Computed values

formula  symmetry  system  method  remark  E_vac − EF [eV]
tetragonal CrCo5Ga4  P4/mmm  (101) surface plane, 8.3 Å film  optPBE-vdW  -  4.39
CrIr5  -  (10-10)-oriented slab, about 12 Å thick ({11-20} on the underlying hexagonal axes), with Rh for the outermost Ir  r²SCAN  doubtful: a missing or small moment may come from starting with too little spin, or none  4.38